Calculated properties

| compound | system | functional | remark | shortest bond length Ru-Ru [Å] | longest bond length Ru-Ru [Å] | bond length Ru-F (to the adsorbate) [Å] |
|---|---|---|---|---|---|---|
| (0001) face of ruthenium with 25% of its hcp hollows filled by oxygen in a 2×2 superstructure | surface Ru atom (bonded to 9 Ru, and to F of the adsorbate; 1.2 Å below the adsorbate-free surface's top heavy atom; one of 2 alike) beside reacted XeF2 (split into Xe (on Ru) and 2 × F (on Ru)), θ = 0.99 nm⁻² | r2SCAN+rVV10 | other products may be lower | 2.57 | 2.72 | 1.92 |